| compound | space group | system | functional | remark | result |
|---|---|---|---|---|---|
| Ba2IrO4 | I4/mmm, No. 139 | lutetium dopant on a barium site (Lu_Ba), on 1 of 10 sublattice sites | vdW-DF2 | - | density of states within about 0.4 eV of the Fermi level 0.441 states/eV per atom |
| Hf2Al | P6_3/mmc, No. 194 | - | DFT-PBEsol | - | elastic Debye temperature 297.3 K |
| BaMo3Te3 | P6_3/m, No. 176 | - | PET-MAD-S 1.6 (machine-learned potential) | - | lowest optical phonon at the zone centre (negative if imaginary) 48.07 cm⁻¹ |
| PtV2Se6 | C2/m, No. 12 | neutral selenium vacancy (Vac_Se) (next to 3 V), 27-atom supercell, referenced to the pure elements | DFT-r2SCAN | doubtful: it includes the strain energy of another functional's geometry | formation energy 1.20 eV |
| TaW2Mo2 | R-3m, No. 166 | - | PBEsol+DMFT | - | largest lasting moment of a d shell in the paramagnet 0.074 μB; largest instantaneous moment of a d shell 1.735 μB; mass enhancement of the quasiparticles 1.035 |
| LaMoN3 | P2_1/m, No. 11 | - | DFT-PBEsol | - | volume 16.5 Å³/atom |
| YAuBi2 | C2/m | - | DFT (LDA) | - | density of states within about 0.4 eV of the Fermi level 0.431 states/eV per atom |
| MgZrSb2 | P-3m1 | (10-10) surface, 3.5 Å film | DFT-HSE06 | - | calculated band gap 0.00 eV |
| Mg2FeO4 | Fddd, No. 70 | neutral magnesium vacancy (V_Mg), supercell of 28 atoms | DFT-r2SCAN | - | density of states within about 0.4 eV of the Fermi level 0.231 states/eV per atom; spin polarisation near the Fermi level 99.87 %; net spin moment of the cell 14 μB; largest spin moment on one atom 3.172 μB |
| PdAu4SnAs2 | Immm, No. 71 | - | DFT-PBEsol | - | density of states within about 0.4 eV of the Fermi level 0.430 states/eV per atom |
| ZnIn2Se4 | P3m1, No. 156 | - | r²SCAN+rVV10 | - | mean electron effective mass 0.08 m_e |
| Ag2AlTe3 | Cc, No. 9 | neutral aluminum vacancy (V_Al), supercell of 36 atoms | DFT-r2SCAN | - | density of states within about 0.4 eV of the Fermi level 0.520 states/eV per atom |
| BaAgF5 | P-1, No. 2 | (100) surface plane, 8.3 Å thick layer | DFT-r2SCAN | - | calculated smallest direct gap 1.360 eV |
| La2Se3 | P21/m | neutral Se vacancy (6-fold site), 30-atom cell | DFT-r2SCAN | - | calculated gap between filled and empty levels 0.000 eV |
| Ti6MoCo5 | Cmmm | - | vdW-DF-C09 | - | calculated band gap 0.00 eV |
| CaAl2O4 | P2_1/m, No. 11 | gallium dopant on a calcium site (Ga_Ca), on 1 of 4 sublattice sites | DFT-PBEsol | - | net spin moment of the cell 1 μB |